First-principles data

We ran r2SCAN meta-GGA on P substituting for Al at the coincidence interface of Al3Sc(111) with N-terminated WC-type TaN(0001) (one solute atom per 0.87 nm², matched at 1:4 surface cells, rotated by 0°, TaN strained by -1.6% and -1.6%) (remark: not checked against measurements; an idealized interface, with no sites tried inside the TaN; the conductor would break within itself first; the fracture surfaces are metastable) and found that its E_FS^seg, bulk Al3Sc substitutional site to Al3Sc fracture surface (negative if bound) is -1.26 eV.